Calculated properties

formula, space group, system, functional, remark, surface energy σ [J/m²]
Sn3STe2, P-3m1, "(10-10) surface, 15.0 Å film", r2SCAN meta-GGA, doubtful: it includes the strain energy of another functional's geometry, 0.24